First-principles data

Formula & Symmetry & Case & Theory & Result \\
\hline
fergusonite LaNbO4 & C2/c & neutral Nb interstitial, 24-atom cell & DFT-PBE & net spin moment of the cell 1 μB; largest spin moment on one atom 0.346 μB \\
YSc₂InN₄ (yttrium scandium indium nitride) & P2/m & neutral antisite scandium on the yttrium sublattice, 32-atom simulation cell, with respect to the elemental phases & SevenNet-0 (machine-learned potential) & formation energy -0.4 eV \\